First-principles data

ZnSnBi2 (space group P4/mmm); r²SCAN (remark: doubtful); electronic density of states near the Fermi level (within about 0.2 eV) 0.514 states/eV per atom; average electron speed at the Fermi level 9.130 10⁵ m/s
MgGeTe2 (space group P4/mmm); GGA-PBEsol; E_f -0.46 eV per atom